Simulation summary

[PBEsol] GaSb (R3̄m): density of states within about 0.2 eV of the Fermi level = 0.046 states/eV per atom, energy relative to the zinc blende structure = 74.63 meV/atom
[PBEsol] Ge₂N₂O (Imm2), -0.8% biaxial strain in the (001) plane: energy relative to the unstrained cell = 1.242 meV/atom, mean in-plane stress, positive in tension = -1.746 GPa
[r2SCAN+rVV10] PtPdS4 (P21/c) (remark: without LO-TO splitting): highest zone-center phonon = 466 cm⁻¹
[PBEsol] CrCaOTe (Pmn2₁): density of states within about 0.4 eV of the Fermi level = 0.458 states/eV per atom, spin polarisation near the Fermi level = -15.70 %, highest zone-centre vibration of the computed cell = 574.9 cm⁻¹, largest spin moment on one atom = 2.263 μB
[HSE06] Ga₂PBi (I4̄2d): density = 6.202 g/cm³, mean distance to the nearest neighbour = 2.476 Å, lattice constant a = 5.908 Å, lattice constant c = 11.64 Å, mean distance from Ga to its 2 nearest neighbours = 2.396 Å
[HSE06+D3] TeS2 (R-3m), +1.2% uniaxial strain along [11-20]: calculated smallest direct gap = 1.077 eV, energy relative to the unstrained cell = 1.036 meV/atom, uniaxial stress, positive in tension = 1.094 GPa
[r²SCAN] CrMn2Ni (Fm-3m) (remark: doubtful): bulk modulus = 133 GPa
[r2SCAN+SOC] RbGeSbI6 (P312): volume = 47 Å³ per atom
[HSE06] Zr₂As (I4/mmm), on the lattice of Ti2As: lowest optical phonon at the zone centre (negative if imaginary) = 122.5 cm⁻¹
[HSE06] AuAg2In (Pmmm) (remark: doubtful: it includes the strain energy of another functional's geometry): formation energy = -0.1 eV per atom
[r²SCAN] B1 GaN, +1.5% biaxial strain in the (110) plane: lowest optical phonon at the zone centre (negative if imaginary) = 168.6 cm⁻¹
[PBEsol] NbLu₂PO₈ (P4̄2m): mean electronic relative permittivity = 4.515, long-wavelength refractive index (mean over directions) = 2.125, birefringence (extraordinary less ordinary index) = 0.098
[PET-MAD-S 1.6 (machine-learned potential)] GaAlIn₂S₄ (I4̄2m): shear modulus (Hill average) = 21.81 GPa, Young's modulus (Hill average) = 54.96 GPa, elastic constant C11 = 68.98 GPa, elastic constant C12 = 27.91 GPa, elastic constant C13 = 8.50 GPa, elastic constant C33 = 118.8 GPa
[r²SCAN] Be₂MgP₂ (P3̄m1): calculated band gap = 1.1 eV
[PBEsol] RbCsH₄N₂ (Pm), -3% biaxial strain in the (001) plane: volume = 15 Å³ per atom
[r²SCAN] ordered Mg₀.₇₅Zn₀.₂₅Se (P4/mmm): volume = 20 Å³ per atom
[PBEsol] NaZnSeH (R-3m): hole mass (harmonic mean over directions) = 0.577 m_e, shear modulus (Hill average) = 20.85 GPa, Young's modulus (Hill average) = 52.16 GPa, elastic constant C11 = 78.32 GPa, elastic constant C12 = 26.62 GPa
[BLYP] Na2LiTaO4 (Cm) (remark: doubtful): hole mass (harmonic mean over directions) = 1.845 m_e
[r²SCAN] Ta3Zr2CN4 (P3m1): resistivity from phonons at 300 K (in the basal plane) = 38.13 μΩ cm, resistivity from phonons at 300 K (along c) = 511.6 μΩ cm, electron-phonon coupling constant λ = 0.673, electrons' mean free path at 300 K = 2.883 nm
[MN12-SX] ferroelectric NbLiO₃ (R3c), +1% biaxial strain in the (0001) plane: calculated smallest direct gap = 5.398 eV; vs observed: unstrained NbLiO3 (R3c): smallest direct gap = 3.8 eV (single crystal, optical absorption)
[mTASK] ZnGePAs (Cc): hole mass (harmonic mean over directions) = 0.206 m_e
[r2SCAN+D4] BiLi₂CsBr₆ (R3̄): hole mass (harmonic mean over directions) = 2.250 m_e
[r²SCAN] InAuAgCa (F4̄3m): volume = 21 Å³ per atom
[TM] Fe₂LaSi₂ (I4/mmm): volume = 16 Å³ per atom
[PBEsol] InSbS₄ (I4̄): volume = 27 Å³ per atom
[rVV10] SnPt3Te8 (C2/m): volume = 28 Å³ per atom
[r²SCAN] HgGa4P4Se (R3m): lowest optical phonon at the zone centre (negative if imaginary) = 23.71 cm⁻¹
[vdW-DF3-opt1] Ga2Se3 (Cmc21): formation energy = -0.5 eV per atom; vs observed: Ga2Se3 (phase not stated): formation enthalpy = -406 kJ/mol
[PBEsol] SrMgAl4 (P6/mmm), -2% uniaxial strain along [11-20] (remark: doubtful: the k-mesh, or the interpolation on it, may be too coarse): energy relative to the unstrained cell = -0.650 meV/atom, uniaxial stress, positive in tension = 0.008 GPa
[PBEsol] Zn₄Si₃GeN₈ (P1), at 6 GPa (remark: without LO-TO splitting): highest zone-center phonon = 922 cm⁻¹
[PBEsol] Cu₂NdGe₂ (I4/mmm): density of states within about 0.2 eV of the Fermi level = 1.234 states/eV per atom, spin polarisation near the Fermi level = 75.58 %, largest spin moment on one atom = 3.203 μB
[HSE06] In₂V₃TiHf₂C₂ (Fmmm) (remark: doubtful: the cell and its end members may not have kept one structure): energy of mixing from HfTi2InC and HfV2InC in the P4/mmm structure = -15.94 meV/atom